Relaxed structures from a DFT study of Al(CH3CH(CH2)CH3)3 adsorbed on Al/Ni-terminated NiAl(110) precovered with 1.8 CH2CHCH2 per nm²

They can include metastable forms and reference structures, such as a clean host or a free molecule. Learned potentials proposed many of the starting structures, and made any amorphous part.

A slab (Al57C21H42Ni56), relaxed in rev-vdW-DF2 with the first 56 atoms held:
176
Lattice="14.112 0 0 -4.704 11.6418 0 0 0 25" pbc="T T F"
Ni 0 0 6
Ni 7.056 0 6
Al 4.704 0.832 6
Al 11.76 0.832 6
Ni 2.352 1.663 6
Ni 9.408 1.663 6
Al 0 2.495 6
Al 7.056 2.495 6
Ni 4.704 3.326 6
Ni 11.76 3.326 6
Al 2.352 4.158 6
Al 9.408 4.158 6
Ni 0 4.989 6
Ni 7.056 4.989 6
Al -2.352 5.821 6
Al 4.704 5.821 6
Ni 2.352 6.652 6
Ni 9.408 6.652 6
Al 0 7.484 6
Al 7.056 7.484 6
Ni -2.352 8.316 6
Ni 4.704 8.316 6
Al 2.352 9.147 6
Al 9.408 9.147 6
Ni 0 9.979 6
Ni 7.056 9.979 6
Al -2.352 10.81 6
Al 4.704 10.81 6
Ni 3.528 0 8.037
Ni 10.584 0 8.037
Al 1.176 0.832 8.037
Al 8.232 0.832 8.037
Ni 5.88 1.663 8.037
Ni 12.936 1.663 8.037
Al 3.528 2.495 8.037
Al 10.584 2.495 8.037
Ni 1.176 3.326 8.037
Ni 8.232 3.326 8.037
Al -1.176 4.158 8.037
Al 5.88 4.158 8.037
Ni 3.528 4.989 8.037
Ni 10.584 4.989 8.037
Al 1.176 5.821 8.037
Al 8.232 5.821 8.037
Ni -1.176 6.652 8.037
Ni 5.88 6.652 8.037
Al 3.528 7.484 8.037
Al 10.584 7.484 8.037
Ni 1.176 8.316 8.037
Ni 8.232 8.316 8.037
Al -1.176 9.147 8.037
Al 5.88 9.147 8.037
Ni -3.528 9.979 8.037
Ni 3.528 9.979 8.037
Al 1.176 10.81 8.037
Al 8.232 10.81 8.037
Ni 0.011 0.013 10.044
Ni 7.05 0.001 10.038
Ni 2.358 1.66 10.027
Ni 9.401 1.66 10.021
Ni 4.721 3.315 10.045
Ni 11.754 3.292 10.039
Al 9.391 4.144 10.03
Ni 7.046 4.982 10.024
Al 4.698 5.815 10.01
Ni 9.403 6.641 10.039
Ni -2.345 8.314 10.042
Al 2.375 9.145 10.007
Ni 0.029 9.989 10.042
Al -2.327 10.803 10.021
Al 4.699 10.812 10.046
Al 4.723 0.835 10.053
Al 11.78 0.829 10.075
Al -0.015 2.486 10.097
Al 7.057 2.489 10.069
Al 2.347 4.13 10.116
Al -2.317 5.821 10.078
Ni 2.332 6.632 10.076
Al -0.019 7.455 10.13
Al 7.084 7.497 10.133
Ni 4.738 8.316 10.069
Al 9.38 9.134 10.08
Ni 0.062 4.992 10.223
Ni 7.022 9.942 10.16
Ni 10.543 0.008 11.939
Ni 10.514 4.966 11.937
Ni 5.819 6.574 11.934
Ni 1.261 8.42 11.912
Ni -3.476 9.982 11.937
Ni 3.486 9.986 11.941
Ni 3.583 -0.001 11.958
Ni 5.885 1.645 12.04
Ni 8.213 3.329 11.997
Ni 3.622 5.003 11.963
Al 10.588 7.474 12.046
Al 1.281 0.757 12.081
Al 3.552 2.501 12.143
Al 10.52 2.504 12.121
Ni 1.127 3.188 12.124
Al -1.279 4.166 12.057
Al 8.208 5.796 12.122
Al 3.541 7.492 12.142
Al -1.157 9.179 12.11
Al 8.279 10.818 12.069
Al 8.223 0.822 12.185
Ni 12.885 1.636 12.236
Al 5.89 4.131 12.202
Al 1.29 5.788 12.3
Ni -1.229 6.688 12.253
Ni 8.295 8.276 12.256
Al 5.79 9.171 12.335
Al 1.202 10.846 12.331
C 0.837 2.539 14.063
C 12.897 1.06 14.241
C -0.613 2.342 14.17
C -1.394 7.364 14.247
H 8.222 3.358 14.252
C -0.606 6.195 14.295
C 0.858 6.185 14.297
C 8.415 7.611 14.259
C 7.74 8.849 14.307
H 1.025 9.856 14.335
H 1.394 1.659 14.428
C 6.286 8.993 14.355
H 13.556 0.226 14.509
H -1.225 3.198 14.482
H 7.838 6.716 14.519
H 1.296 7.165 14.53
H -0.912 8.313 14.508
H 8.347 9.728 14.548
H 11.878 0.972 14.623
Al 5.95 1.072 14.628
H 1.226 3.426 14.578
H -1.119 5.269 14.573
H -2.43 7.293 14.591
H 9.453 7.58 14.601
H 5.763 8.104 14.734
H 4.41 3.132 14.806
H 3.457 1.649 14.862
H 1.31 5.403 14.923
H 5.939 9.906 14.855
H 8.526 0.957 15.019
C 0.877 10.704 15.042
H -0.221 10.735 15.194
C 4.361 2.134 15.285
H 10.34 2.543 15.259
C 8.225 3.067 15.334
C 7.734 1.619 15.425
H 2.963 8.843 15.407
H 3.594 10.499 15.446
H 6.303 4.082 15.617
H 10.039 4.252 15.67
C 9.67 3.221 15.815
H 7.724 5.076 16.028
C 3.016 9.76 16.02
C 7.311 4.054 16.059
C 1.605 10.264 16.336
H 7.667 1.34 16.499
H 0.721 8.275 16.471
H 2.301 3.454 16.675
H 3.764 4.47 16.678
C 4.159 2.322 16.804
H 9.757 2.969 16.885
H 3.573 9.521 16.939
H 2.535 0.888 17.003
H 1.699 11.133 17.017
C 3.31 3.564 17.109
H 7.203 3.777 17.122
C 0.816 9.184 17.087
H 4.144 0.185 17.287
H 5.145 2.479 17.28
H -0.199 9.526 17.34
C 3.529 1.082 17.443
H 1.323 8.9 18.024
H 3.193 3.721 18.194
H 3.395 1.214 18.528

A slab (Al57C21H42Ni56), relaxed in rev-vdW-DF2 with the first 56 atoms held:
176
Lattice="14.112 0 0 -4.704 11.6418 0 0 0 25" pbc="T T F"
Ni 0 0 6
Ni 7.056 0 6
Al 4.704 0.832 6
Al 11.76 0.832 6
Ni 2.352 1.663 6
Ni 9.408 1.663 6
Al 0 2.495 6
Al 7.056 2.495 6
Ni 4.704 3.326 6
Ni 11.76 3.326 6
Al 2.352 4.158 6
Al 9.408 4.158 6
Ni 0 4.989 6
Ni 7.056 4.989 6
Al -2.352 5.821 6
Al 4.704 5.821 6
Ni 2.352 6.652 6
Ni 9.408 6.652 6
Al 0 7.484 6
Al 7.056 7.484 6
Ni -2.352 8.316 6
Ni 4.704 8.316 6
Al 2.352 9.147 6
Al 9.408 9.147 6
Ni 0 9.979 6
Ni 7.056 9.979 6
Al -2.352 10.81 6
Al 4.704 10.81 6
Ni 3.528 0 8.037
Ni 10.584 0 8.037
Al 1.176 0.832 8.037
Al 8.232 0.832 8.037
Ni 5.88 1.663 8.037
Ni 12.936 1.663 8.037
Al 3.528 2.495 8.037
Al 10.584 2.495 8.037
Ni 1.176 3.326 8.037
Ni 8.232 3.326 8.037
Al -1.176 4.158 8.037
Al 5.88 4.158 8.037
Ni 3.528 4.989 8.037
Ni 10.584 4.989 8.037
Al 1.176 5.821 8.037
Al 8.232 5.821 8.037
Ni -1.176 6.652 8.037
Ni 5.88 6.652 8.037
Al 3.528 7.484 8.037
Al 10.584 7.484 8.037
Ni 1.176 8.316 8.037
Ni 8.232 8.316 8.037
Al -1.176 9.147 8.037
Al 5.88 9.147 8.037
Ni -3.528 9.979 8.037
Ni 3.528 9.979 8.037
Al 1.176 10.81 8.037
Al 8.232 10.81 8.037
Ni 0.018 0.004 10.04
Al 11.762 0.834 10.034
Ni 2.352 1.652 10.018
Ni 9.393 1.677 10.02
Al 0.009 2.504 10.047
Ni 11.766 3.338 10.049
Ni -0.008 5.001 10.04
Ni 7.083 4.962 10.038
Al 4.702 5.816 10.044
Ni 2.35 6.637 10.031
Al -0.004 7.487 10.032
Ni -2.366 8.33 10.033
Ni 4.723 8.301 10.026
Al 4.696 10.812 10.028
Al 4.721 0.847 10.129
Al 7.057 2.486 10.137
Ni 4.723 3.317 10.063
Al 2.347 4.153 10.058
Al 9.429 4.162 10.113
Al 11.744 5.8 10.09
Ni 9.408 6.656 10.094
Al 7.077 7.506 10.094
Al 2.356 9.139 10.069
Al 9.395 9.154 10.126
Ni 0.008 10.001 10.087
Ni 7.057 9.972 10.055
Al -2.383 10.788 10.063
Ni 2.3 11.636 10.162
Ni -1.256 11.604 11.938
Ni 12.964 1.702 11.971
Ni 1.175 3.34 12.002
Ni 3.514 4.992 11.979
Ni 5.835 6.64 11.974
Ni -1.129 6.668 11.971
Al 10.652 7.471 12.048
Ni 1.169 8.252 11.962
Ni 3.569 9.97 11.96
Ni 5.862 11.601 11.965
Al 8.273 0.824 12.107
Al 10.632 2.402 12.061
Al 3.49 2.506 12.127
Al -1.161 4.168 12.148
Al 5.864 4.209 12.116
Al 8.169 5.855 12.053
Al -1.169 9.118 12.133
Al 8.194 10.906 12.067
Al 1.172 0.866 12.166
Ni 5.846 1.734 12.237
Ni 8.3 3.34 12.16
Al 1.186 5.804 12.204
Al 3.518 7.486 12.172
Al 5.874 9.136 12.155
Ni -3.554 10 12.199
Ni 10.566 5.008 12.266
Ni 8.273 8.332 12.275
Al 1.18 10.703 12.316
C 5.28 2.067 14.243
C 8.696 3.469 14.16
C 9.441 4.728 14.199
C 9.419 8.606 14.221
C -3.923 9.845 14.208
C 6.184 0.985 14.28
C 10.847 4.838 14.316
C 8.008 8.52 14.324
C 1.082 11.219 14.331
H 8.845 5.629 14.416
H 9.993 7.688 14.424
H 7.231 1.213 14.515
H 4.239 1.858 14.517
H 9.275 2.621 14.556
H 5.62 3.05 14.583
H 11.401 3.943 14.614
H 7.466 9.422 14.627
H 9.633 10.708 14.599
H 7.72 3.53 14.657
H 11.278 5.769 14.69
H 7.563 7.594 14.694
H -2.94 9.769 14.687
H 0.052 11.062 14.684
H 4.445 7.303 14.936
H 1.794 10.569 14.855
H 13.296 1.879 15.249
H 3.462 4.992 15.228
H 6.13 5.479 15.246
H 2.152 2.628 15.345
H -0.229 3.549 15.329
H 0.12 6.57 15.28
H -0.935 7.989 15.329
H 1.591 0.944 15.397
H 0.82 8.18 15.555
C -0.043 7.537 15.796
C -0.525 2.68 15.949
C 1.834 1.817 16.024
C 4.347 7.411 16.03
H 3.328 7.77 16.236
C 3.586 5.003 16.332
C 6.055 5.607 16.342
H 5.056 8.191 16.352
H 12.7 2.966 16.537
H 3.982 3.997 16.578
H 2.692 1.548 16.663
C 4.638 6.07 16.708
H 6.816 6.342 16.652
H 6.3 4.644 16.817
C 0.629 2.257 16.858
H -1.294 5.446 17.102
Al 1.817 5.085 17.232
H -2.351 6.875 17.169
C -0.22 7.337 17.3
H 0.287 1.374 17.436
C -1.425 6.434 17.574
H -0.444 8.328 17.744
C 0.988 3.382 17.845
H 4.619 6.229 17.805
C 1.072 6.79 17.945
H 1.856 7.566 17.887
H 0.098 3.635 18.449
H 1.731 2.99 18.573
H -1.572 6.272 18.653
H 0.89 6.631 19.026

A slab (Al57C21H42Ni56), relaxed in rev-vdW-DF2 with the first 56 atoms held:
176
Lattice="14.112 0 0 -4.704 11.6418 0 0 0 25" pbc="T T F"
Ni 0 0 6
Ni 7.056 0 6
Al 4.704 0.832 6
Al 11.76 0.832 6
Ni 2.352 1.663 6
Ni 9.408 1.663 6
Al 0 2.495 6
Al 7.056 2.495 6
Ni 4.704 3.326 6
Ni 11.76 3.326 6
Al 2.352 4.158 6
Al 9.408 4.158 6
Ni 0 4.989 6
Ni 7.056 4.989 6
Al -2.352 5.821 6
Al 4.704 5.821 6
Ni 2.352 6.652 6
Ni 9.408 6.652 6
Al 0 7.484 6
Al 7.056 7.484 6
Ni -2.352 8.316 6
Ni 4.704 8.316 6
Al 2.352 9.147 6
Al 9.408 9.147 6
Ni 0 9.979 6
Ni 7.056 9.979 6
Al -2.352 10.81 6
Al 4.704 10.81 6
Ni 3.528 0 8.037
Ni 10.584 0 8.037
Al 1.176 0.832 8.037
Al 8.232 0.832 8.037
Ni 5.88 1.663 8.037
Ni 12.936 1.663 8.037
Al 3.528 2.495 8.037
Al 10.584 2.495 8.037
Ni 1.176 3.326 8.037
Ni 8.232 3.326 8.037
Al -1.176 4.158 8.037
Al 5.88 4.158 8.037
Ni 3.528 4.989 8.037
Ni 10.584 4.989 8.037
Al 1.176 5.821 8.037
Al 8.232 5.821 8.037
Ni -1.176 6.652 8.037
Ni 5.88 6.652 8.037
Al 3.528 7.484 8.037
Al 10.584 7.484 8.037
Ni 1.176 8.316 8.037
Ni 8.232 8.316 8.037
Al -1.176 9.147 8.037
Al 5.88 9.147 8.037
Ni -3.528 9.979 8.037
Ni 3.528 9.979 8.037
Al 1.176 10.81 8.037
Al 8.232 10.81 8.037
Ni -0.004 0.016 10.047
Al 4.702 0.836 10.028
Ni 2.359 1.689 10.023
Ni 4.689 3.325 10.007
Ni 0.039 4.971 10.048
Al -2.319 5.834 10.017
Al 4.682 5.814 10.04
Ni 2.347 6.658 10.043
Ni 4.681 8.3 10.024
Al 2.343 9.144 10.047
Al -2.325 10.809 9.999
Al 4.661 10.804 10.028
Ni 2.311 11.626 10.043
Al 11.782 0.845 10.115
Ni 9.438 1.688 10.13
Al 0 2.497 10.11
Al 7.077 2.504 10.086
Ni 11.751 3.299 10.102
Al 9.376 4.146 10.104
Al 2.343 4.154 10.089
Ni 7.03 4.978 10.055
Ni 9.445 6.688 10.122
Al 0.019 7.505 10.057
Al 7.071 7.502 10.092
Ni -2.365 8.311 10.079
Al 9.381 9.134 10.13
Ni 0.03 9.996 10.065
Ni 7.043 9.976 10.062
Ni 3.565 0.008 11.942
Ni 5.829 1.649 11.937
Ni 10.644 5.054 11.883
Ni -3.423 10.025 11.911
Ni 5.787 11.58 11.917
Al 1.283 0.777 12.039
Ni 3.508 5.01 11.996
Ni 5.821 6.642 11.955
Ni -1.125 6.677 11.96
Ni 1.245 8.383 12.043
Ni 3.42 9.951 12.01
Al 8.177 0.801 12.073
Al 3.541 2.507 12.141
Al -1.187 4.239 12.075
Al 5.778 4.162 12.122
Al 8.187 5.839 12.057
Al 5.772 9.146 12.099
Al -1.125 9.16 12.149
Al 8.22 10.829 12.101
Ni 13.077 1.644 12.234
Ni 1.179 3.317 12.157
Ni 8.102 3.396 12.217
Al 1.18 5.867 12.162
Al 3.522 7.458 12.174
Al 10.62 2.476 12.251
Al 10.67 7.48 12.345
Ni 8.107 8.389 12.251
Al 1.125 10.872 12.578
C 13.233 1.178 14.25
C -0.419 2.523 14.182
C 0.99 2.896 14.153
C 8.659 2.877 14.217
C 8.122 4.185 14.186
C 8.047 9.191 14.216
H 3.937 0.392 14.263
C 10.106 2.599 14.258
C 10.086 7.685 14.34
C 8.636 7.904 14.283
H -1.133 3.32 14.437
H 8.819 4.997 14.429
Al 2.046 9.09 14.404
H -0.127 0.434 14.539
H 1.659 2.101 14.516
H 7.98 2.071 14.518
H 8.699 10.031 14.483
H 1.227 3.848 14.634
H 7.108 4.344 14.565
H 1.018 5.983 14.576
H 7.971 7.082 14.571
H 7.016 9.306 14.564
H 6.549 0.335 14.669
H 12.241 0.987 14.658
H 10.325 1.639 14.745
H 10.68 3.413 14.727
H 10.64 8.545 14.743
H 4.482 10.043 14.671
C 1.134 11.14 14.807
H 10.382 6.761 14.857
H 4.372 8.331 15.04
H -0.205 8.087 15.12
C 4.457 0.076 15.195
C 3.88 9.306 15.235
H -1.382 9.854 15.216
H 5.204 2.104 15.501
C 0.821 7.917 15.49
C 1.042 6.408 15.609
H 3.229 6.397 15.579
H 1.521 10.662 15.735
H -1.069 5.925 15.876
C -1.164 10.707 15.876
C 4.634 1.335 16.05
H -2.126 11.18 16.136
C 2.399 6.047 16.213
H 3.659 1.772 16.325
H 2.512 4.958 16.334
C -0.106 5.745 16.381
H 8.117 0.107 16.473
H 0.036 4.656 16.482
H 0.848 8.347 16.514
H 5.159 11.425 16.557
C 3.944 9.634 16.745
H -0.719 10.312 16.804
H 5.179 1.108 16.982
H 6.027 9.065 17.015
C 4.178 11.132 16.969
H 2.514 6.509 17.208
H 2.984 9.367 17.232
H 4.876 7.744 17.329
H -0.178 6.168 17.397
C 5.041 8.826 17.448
H 4.175 11.387 18.041
H 5.082 9.049 18.526

A slab (Al56C9H15Ni56), relaxed in rev-vdW-DF2 with the first 56 atoms held:
136
Lattice="14.112 0 0 -4.704 11.6418 0 0 0 25" pbc="T T F"
Ni 0 0 6
Ni 7.056 0 6
Al 4.704 0.832 6
Al 11.76 0.832 6
Ni 2.352 1.663 6
Ni 9.408 1.663 6
Al 0 2.495 6
Al 7.056 2.495 6
Ni 4.704 3.326 6
Ni 11.76 3.326 6
Al 2.352 4.158 6
Al 9.408 4.158 6
Ni 0 4.989 6
Ni 7.056 4.989 6
Al -2.352 5.821 6
Al 4.704 5.821 6
Ni 2.352 6.652 6
Ni 9.408 6.652 6
Al 0 7.484 6
Al 7.056 7.484 6
Ni -2.352 8.316 6
Ni 4.704 8.316 6
Al 2.352 9.147 6
Al 9.408 9.147 6
Ni 0 9.979 6
Ni 7.056 9.979 6
Al -2.352 10.81 6
Al 4.704 10.81 6
Ni 3.528 0 8.037
Ni 10.584 0 8.037
Al 1.176 0.832 8.037
Al 8.232 0.832 8.037
Ni 5.88 1.663 8.037
Ni 12.936 1.663 8.037
Al 3.528 2.495 8.037
Al 10.584 2.495 8.037
Ni 1.176 3.326 8.037
Ni 8.232 3.326 8.037
Al -1.176 4.158 8.037
Al 5.88 4.158 8.037
Ni 3.528 4.989 8.037
Ni 10.584 4.989 8.037
Al 1.176 5.821 8.037
Al 8.232 5.821 8.037
Ni -1.176 6.652 8.037
Ni 5.88 6.652 8.037
Al 3.528 7.484 8.037
Al 10.584 7.484 8.037
Ni 1.176 8.316 8.037
Ni 8.232 8.316 8.037
Al -1.176 9.147 8.037
Al 5.88 9.147 8.037
Ni -3.528 9.979 8.037
Ni 3.528 9.979 8.037
Al 1.176 10.81 8.037
Al 8.232 10.81 8.037
Ni 0.002 0.021 10.047
Ni 7.036 0.002 10.015
Al 4.702 0.834 10.043
Ni 2.36 1.701 10.034
Ni 4.682 3.318 10.019
Ni 0.039 4.974 10.042
Al -2.32 5.838 10.017
Al 4.679 5.817 10.042
Ni 2.353 6.655 10.042
Al 0.014 7.5 10.042
Ni 4.684 8.299 10.021
Ni 0.004 9.99 10.035
Al -2.322 10.824 10.01
Al 4.669 10.805 10.023
Al 11.781 0.845 10.115
Ni 9.429 1.689 10.136
Al 0.002 2.5 10.113
Al 7.063 2.503 10.101
Ni 11.746 3.297 10.101
Al 9.37 4.147 10.103
Al 2.344 4.159 10.093
Ni 7.024 4.975 10.053
Ni 9.443 6.691 10.121
Al 7.066 7.501 10.094
Ni -2.365 8.316 10.082
Al 2.344 9.147 10.061
Al 9.382 9.138 10.126
Ni 7.042 9.973 10.066
Ni 10.642 5.054 11.877
Ni -3.422 10.028 11.908
Ni 5.787 11.585 11.921
Ni 3.566 0.006 11.981
Ni 5.821 1.646 11.98
Ni 3.508 5.028 12
Ni 5.808 6.647 11.958
Ni -1.115 6.687 11.961
Ni 1.179 8.332 11.996
Ni 3.478 9.978 11.993
Al 1.279 0.78 12.055
Al 8.169 0.803 12.101
Al -1.192 4.246 12.061
Al 5.773 4.169 12.122
Al 8.177 5.845 12.055
Al 5.771 9.144 12.117
Al 8.219 10.835 12.096
Ni 13.074 1.649 12.228
Al 3.532 2.505 12.171
Al 10.615 2.476 12.247
Ni 1.178 3.344 12.168
Ni 8.095 3.402 12.214
Al 1.18 5.864 12.167
Al 3.503 7.496 12.22
Ni 8.11 8.396 12.24
Al -1.131 9.171 12.18
Al 1.173 10.817 12.212
Al 10.668 7.478 12.325
C -0.445 2.638 14.177
C 8.65 2.904 14.211
C 0.936 3.095 14.188
C 8.13 4.22 14.17
C 8.092 9.249 14.185
C 13.267 1.273 14.251
C 10.097 2.616 14.251
C 10.096 7.698 14.319
C 8.65 7.947 14.266
H -1.211 3.398 14.393
H 8.838 5.024 14.407
H 8.768 10.075 14.441
H 7.963 2.111 14.525
H 7.071 9.395 14.548
H -0.068 0.565 14.561
H 1.648 2.361 14.588
H 1.085 4.078 14.647
H 7.121 4.394 14.554
H 7.971 7.147 14.577
H 12.28 1.05 14.658
H 10.312 1.657 14.741
H 10.674 3.429 14.719
H -3.441 8.547 14.717
H 10.374 6.771 14.84
